orthorhombic Al$_{6}$Re (space group Cmcm), O interstitial paired with a missing Al atom, vacancy on the 8g Al site, in a hole beside the vacant site
functional: PBEsol
remark: not checked against measurements
E$_{f}$ − E$_{f}$,min for O sites, Al-rich limit bounded by zero native defect formation energy: 2.49 eV
E$_{f}$ − E$_{f}$,min for O sites, Re-rich limit bounded by zero native defect formation energy: 2.06 eV
formation energy relative to the most stable O site, at the midpoint of the chemical potential range: 2.28 eV